1. rutile TiO$_{2}$ with 1 Sc_Ti and 1 Li_i per 16-f.u. cell, energetically most favorable arrangement found, stress-free (P1), referred to the ideal rutile cell with a ≤ b: r2SCAN+rVV10 (remark: this method missed its lab check; the rutile cell can't hold a distortion that may lower it; undoped rutile TiO2 comes out much too soft) soft-mode frequency along the a axis 66 cm^-1, polar soft-mode frequency ω$_{SM}$ along b 85 cm^-1, wavenumber of the soft transverse optical phonon polarised along c 67 cm^-1, proportion of the ionic dielectric response along a arising from the soft phonon 0.18, Δε$_{soft}$/ε$_{ion}$ along b 0.10, proportion of the ionic dielectric response along c arising from the soft phonon 0.11